crystal  symmetry  case  theory  result
CaZr2TeO8  Cmmm  +1.5% biaxial strain in the (001) plane  r2SCAN+rVV10  cell volume per atom 13.0 Å³/atom
As1 Cd1 P1 Si1  I212121  -  B3PW91  calculated smallest direct gap 2.269 eV